With PET-MAD-S 1.6 (machine-learned potential), we obtain for ordered W0.5Mo0.5N (P3m1, trigonal) (-2% biaxial strain in the (10-10) plane) an E_strained − E_unstrained of 12.68 meV/atom and a mean biaxial stress (tension positive) of -8.047 GPa.

With SevenNet-l3i5 (machine-learned potential), we obtain for SnMgSi2O7 (C2, monoclinic) (+1.12% shear strain between [001] and [010]) an E_strained − E_unstrained of 0.425 meV/atom and a shear stress σs of 1.046 GPa.

With DFT (r2SCAN), we obtain for clinoenstatite (magnesium metasilicate) (P2_1/c, monoclinic) (-1.6% biaxial strain in the (010) plane) an E_strained − E_unstrained of 4.414 meV/atom and a mean biaxial stress (tension positive) of -4.350 GPa.

With PET-OMAD-S (machine-learned potential), we obtain for CdPb3SSe3 (R3m, rhombohedral) (-2% biaxial strain in the (0001) plane) an E_strained − E_unstrained of 4.085 meV/atom and a mean biaxial stress (tension positive) of -1.277 GPa.

With DFT-PBEsol, we obtain for Fe3InO6 (R3, rhombohedral) (+1.5% biaxial strain in the (0001) plane) (remark: doubtful) an E_strained − E_unstrained of 4.322 meV/atom.

Calculations on a sheet of gallium telluride (+4% uniaxial strain in its plane, at right angles to a shortest lattice vector, other dimensions held) with MACE-MPA-0+D3(BJ) (machine-learned potential) yield an E_strained − E_unstrained of 6.506 meV/atom and a uniaxial stress as force per unit width (positive for tension) of 1.273 N/m.

Calculations on AgAu5 (P2/m, monoclinic) (-1.2% biaxial strain in the (001) plane) with DFT-PBE (remark: doubtful) yield an E_strained − E_unstrained of 2.510 meV/atom.

With DFT (LDA), we obtain for TiHf2S6 (C2/m, monoclinic) (+2% biaxial strain in the (001) plane, other dimensions held) an E_strained − E_unstrained of 9.008 meV/atom and a mean biaxial stress (tension positive) of 3.545 GPa.

Calculations on L21 Co2FeSi (-1% biaxial strain in the (001) plane) with MACE-MPA-0 (machine-learned potential) yield an E_strained − E_unstrained of 0.972 meV/atom and a mean biaxial stress (tension positive) of -1.317 GPa.

Calculations on a sheet of In3Se2S (+0.5% biaxial strain in its plane) with CHGNet 0.3.0 (machine-learned potential) yield an E_strained − E_unstrained of 0.175 meV/atom and a mean in-plane 2D stress (positive = tensile) of 0.150 N/m.

With DFT (r2SCAN), we obtain for Ge5SnN8 (Pm) (-1% biaxial strain in the (100) plane) an E_strained − E_unstrained of 2.512 meV/atom and a mean biaxial stress (tension positive) of -3.126 GPa.

Calculations on ordered Sn0.5Ge0.1Si0.4 (Imm2, orthorhombic) (-1% biaxial strain in the (001) plane) with DFT (LDA) yield an E_strained − E_unstrained of 1.887 meV/atom and a mean biaxial stress (tension positive) of -1.092 GPa.

With PET-OMat-S (machine-learned potential), we obtain for ordered Zr0.5Ti0.5Si (P2_1/m, monoclinic) (-4.5% biaxial strain in the (100) plane, other dimensions held) an E_strained − E_unstrained of 78.39 meV/atom and a mean biaxial stress (tension positive) of -18.81 GPa.

With DFT-PBEsol, we obtain for Sn2Ge3S2Te3 (Cm, monoclinic) (-0.8% uniaxial strain along [010]) an E_strained − E_unstrained of 0.378 meV/atom and a uniaxial stress (+ tensile, − compressive) of -0.551 GPa.

Calculations on Ti2NbHf2C5 (R3m, rhombohedral) (-1.5% biaxial strain in the (0001) plane) with MACE-MPA-0 (machine-learned potential) yield an E_strained − E_unstrained of 8.880 meV/atom and a mean biaxial stress (tension positive) of -8.480 GPa.

With DFT-PBE, we obtain for 4H-silicon carbide (+3.6% shear strain between [11-20] and [1-100]) an E_strained − E_unstrained of 8.265 meV/atom and a shear stress σs of 7.017 GPa.